Computed values

HfO(SO4) (Pnma) / r2SCAN shifted to the HSE06 gap / long-wavelength refractive index 1.64 / ion-clamped dielectric constant 2.70 / 589 nm refractive index 1.66 / birefringence Δn at long wavelengths 0.062 / optical anisotropy Δn (589 nm) 0.068 / Abbe's number 50
SrHfF6 (Cmme) / r2SCAN shifted to the HSE06 gap / long-wavelength refractive index 1.52 / ion-clamped dielectric constant 2.32 / 589 nm refractive index 1.53 / birefringence Δn at long wavelengths 0.016 / optical anisotropy Δn (589 nm) 0.017 / Abbe's number 99